Computed values

At the RPBE ΔSCF on r²SCAN+rVV10 geometries level, a C atom (in C7H9; bonded to 3 H and C) of the adsorbed product of the step Ru(EtCp)2 → Ru(EtCp)* + EtCp* on bare (111)-oriented iridium surface (coverage 0.98 per nm²) (remark: its lab check passed, but had no case like this; the product may have lower forms) shows a C 1s core-level binding energy relative to EF (calibrated against one experimental peak) of 284.43 eV.

According to DFT-PBEsol, random substitution of silicon by chlorine in dinickel silicide (Ni₂Si) [Pnma, orthorhombic] (6.2 per 100 lattice sites, or 19% of the Si sites) (remark: many defects may have changed form on relaxing) has a volumetric mass density of 7.34 g/cm³ and a volume change relative to the perfect crystal with the same number of lattice sites (uncertainty at least 0.5 percentage points) of 4.7 %.